1. NbNi4 (Imma), (001) surface, 12.2 Å film: DFT-LDA work function Φ 5.1 eV
2. Si3CGe2 (P3m1): PET-OMAD-S (machine-learned potential) E_form 0.3 eV per atom